Simulation summary

Q: What does r2SCAN give for an O atom (bonded to 1 In and 3 Ga; 2.55 Å from the defect) at an O vacancy holding two H (charge 0; as two H on metals; the missing O was bonded to 3 In and 1 Zn; nearest metals Zn at 1.9 Å, In at 2.2 Å, In at 2.2 Å, In at 2.3 Å and Ga at 3.1 Å) in amorphous phase of InGaZnO4 (3 K/ps quench) (remark: such values missed their lab check; a learned potential made the glass)?
A: The ¹⁷O quadrupole coupling constant (C_Q) is 2.47 MHz and the electric field gradient asymmetry parameter is 0.45.